crystal & system & method & remark & result \\
\hline
gaseous CoH(chd) & name: (1,3-cyclohexadiene)hydridocobalt & binary-encounter-Bethe (BEB) theory on Hartree-Fock orbitals with an ωB97M-V threshold & not checked against measurements; Hartree-Fock's electronic state may differ from DFT's & peak total electron-impact ionisation cross-section 16.5 Å²; peak position of the electron-impact ionization cross section 80 eV \\
neutral Ge atom interacting with a neutral Ru atom in vacuum & lowest electronic state located, positive if the negative end points away from Ru & scalar-relativistic r²SCAN & - & electric dipole moment μ(r = 0.3 Å) -2.83 D; electric dipole moment μ(r = 0.35 Å) 0.62 D; electric dipole moment μ(r = 0.4 Å) 0.48 D; electric dipole moment μ(r = 0.45 Å) 0.71 D; electric dipole moment μ(r = 0.5 Å) -0.82 D; electric dipole moment μ(r = 0.6 Å) -1.85 D \\
amorphous In-Ga-Zn-O (In:Ga:Zn = 10:1:1) & O atom (bonded to 3 In at 2.05 to 2.15 Å), non-defective cell, melt-quench realization 1 & LAK on r²SCAN geometries & such values missed their lab check; a learned potential made the glass & ¹⁷O quadrupole coupling constant (C_Q) 3.32 MHz \\
gaseous NbO2 & name: niobium dioxide & ωB97X-D3(BJ) & - & distance from the niobium centre to a ligand oxygen atom 1.698 Å; angle between two Nb–O bonds 106 deg \\